DFT results

With CCSD(T)//ωB97X-D3(BJ), we obtain for the gas-phase dissociative electron attachment e⁻ + MoF(NH2) → MoF + NH2⁻ (remark: not checked against measurements) a thermochemical reaction threshold ΔE(0 K) of 2.83 eV.